{"formula": "MgScCu4", "sg": "F-43m", "case": "neutral Sc-on-Mg antisite, 48-atom cell, from the pure elements", "xc": "r²SCAN", "ΔEf [eV]": 0.2}
{"formula": "Ga2NAs", "sg": "No. 8", "case": "neutral vacant Ga site (Va_Ga) (next to 2 N), pure-element reservoirs, 32-atom supercell", "xc": "SG4", "remark": "doubtful: it includes the strain energy of another functional's geometry", "ΔEf [eV]": 1.3}
{"formula": "PtCaN", "sg": "No. 131", "case": "neutral vacant N site (Va_N), pure-element reservoirs, 24-atom supercell", "xc": "r²SCAN", "remark": "doubtful", "ΔEf [eV]": 1.4}
{"formula": "ZnN2H4Te", "sg": "P21", "case": "neutral H vacancy (site 1 of 4), 32-atom cell, from the pure elements", "xc": "PBEsol", "ΔEf [eV]": 1.7}
{"formula": "Hf5CN4", "sg": "No. 139", "case": "neutral vacant Hf site (Va_Hf) (next to 4 C and 2 N), pure-element reservoirs, 50-atom supercell", "xc": "BEEF-vdW", "remark": "doubtful: it includes the strain energy of another functional's geometry", "ΔEf [eV]": 4.8}
{"formula": "Nb3TiZr2N6", "sg": "No. 156", "case": "neutral vacant N site (Va_N) (site 1 of 6), pure-element reservoirs, 48-atom supercell", "xc": "vdW-DF3-opt1", "remark": "doubtful: it includes the strain energy of another functional's geometry", "ΔEf [eV]": 3.5}
{"formula": "Cd8SSeTe6", "sg": "No. 8", "case": "neutral Cd-on-Te antisite defect (Cd_Te) (site 6 of 6), pure-element reservoirs, 32-atom supercell", "xc": "mBEEF", "remark": "doubtful: it includes the strain energy of another functional's geometry", "ΔEf [eV]": 3.0}
{"formula": "Mg3Au2Zn2", "sg": "Cmmm", "case": "neutral Au vacancy, 28-atom cell, from the pure elements", "xc": "MS1", "remark": "doubtful: it includes the strain energy of another functional's geometry", "ΔEf [eV]": 1.8}
{"formula": "Ni5Pt2Fe2Mn", "sg": "No. 12", "case": "neutral vacant Pt site (Va_Pt), pure-element reservoirs, 30-atom supercell", "xc": "HSE06", "remark": "doubtful: it includes the strain energy of another functional's geometry", "ΔEf [eV]": 1.9}
{"formula": "Ni3PdB2", "sg": "No. 42", "case": "neutral Pd-on-Ni antisite defect (Pd_Ni) (site 2 of 2), pure-element reservoirs, 36-atom supercell", "xc": "HSE06", "remark": "doubtful: it includes the strain energy of another functional's geometry", "ΔEf [eV]": 0.4}
{"formula": "PdNb6Ta", "sg": "No. 139", "case": "neutral Nb-on-Pd antisite defect (Nb_Pd), pure-element reservoirs, 32-atom supercell", "xc": "r²SCAN", "ΔEf [eV]": 0.2}
{"formula": "In4Al4As5Sb3", "sg": "Cm", "case": "neutral Al-on-As antisite (site 3 of 5), 32-atom cell, from the pure elements", "xc": "PBEsol", "remark": "doubtful: it relaxed to a cell whose proportions differ from the given one's by over 8%", "ΔEf [eV]": 1.7}
{"formula": "In6N4PAs", "sg": "P3m1", "case": "neutral P-on-In antisite (site 2 of 6), 36-atom cell, from the pure elements", "xc": "r²SCAN", "ΔEf [eV]": 1.3}
{"formula": "Ni2CuTeO6", "sg": "No. 146", "case": "neutral Ni-on-Te antisite defect (Ni_Te), pure-element reservoirs, 40-atom supercell", "xc": "r2SCAN+rVV10", "remark": "doubtful: the cells may be in different spin or electronic states, so their differences needn't come from the stated change", "ΔEf [eV]": 1.5}
{"formula": "PtSn3S4Se4", "sg": "No. 1", "case": "neutral vacant Se site (Va_Se) (site 1 of 4), pure-element reservoirs, 24-atom supercell", "xc": "OFR2", "remark": "doubtful: it includes the strain energy of another functional's geometry", "ΔEf [eV]": 1.5}
{"formula": "AlIn4P3As2", "sg": "No. 44", "case": "neutral Al-on-As antisite defect (Al_As), pure-element reservoirs, 30-atom supercell", "xc": "PBEsol", "remark": "doubtful: it relaxed to a cell whose proportions differ from the given one's by over 8%", "ΔEf [eV]": 2.8}